Simulation summary

formula  symmetry  case  functional  result
Cs2NiIrO6  P-3m1  193Ir Mössbauer spectrum  r²SCAN  isomer shift at Ir nuclei with respect to a metallic Ir absorber 1.02 mm/s
Ir3Mg2Ge  No. 166  Mössbauer signal from 193Ir nuclei  r²SCAN  isomer shift at Ir nuclei with respect to a metallic Ir absorber 0.16 mm/s
La3IrSb  Pnma  193Ir Mössbauer spectrum  r2SCAN+rVV10  isomer shift at Ir nuclei with respect to a metallic Ir absorber 3.41 mm/s
Sc2IrAgGa4  Amm2  193Ir Mössbauer spectrum  r²SCAN  isomer shift at Ir nuclei with respect to a metallic Ir absorber 0.09 mm/s
AuIrRh2  No. 123  Mössbauer signal from 193Ir nuclei  r²SCAN  isomer shift at Ir nuclei with respect to a metallic Ir absorber 0.58 mm/s
half-Heusler IrMnSb  -  Mössbauer signal from 193Ir nuclei  r²SCAN  isomer shift at Ir nuclei with respect to a metallic Ir absorber 0.31 mm/s; quadrupole splitting ΔE_Q of Ir 0.00 mm/s
Ga3Ir2Sc2  No. 12  Mössbauer signal from 193Ir nuclei  r²SCAN  isomer shift at Ir nuclei with respect to a metallic Ir absorber 0.78 mm/s
IrHgTlCl6  No. 149  Mössbauer signal from 193Ir nuclei  r2SCAN+rVV10  isomer shift at Ir nuclei with respect to a metallic Ir absorber -1.83 mm/s
GaIr2TiCa  No. 119  Mössbauer signal from 193Ir nuclei  r²SCAN  isomer shift at Ir nuclei with respect to a metallic Ir absorber 2.00 mm/s
IrRh2Mn  No. 123  Mössbauer signal from 193Ir nuclei  r²SCAN  isomer shift at Ir nuclei with respect to a metallic Ir absorber 0.80 mm/s
Sn2IrNi  No. 164  Mössbauer signal from 193Ir nuclei  r²SCAN  isomer shift at Ir nuclei with respect to a metallic Ir absorber 0.14 mm/s
ZnAu2IrBa8  No. 10  Mössbauer signal from 193Ir nuclei  r²SCAN  isomer shift at Ir nuclei with respect to a metallic Ir absorber 3.16 mm/s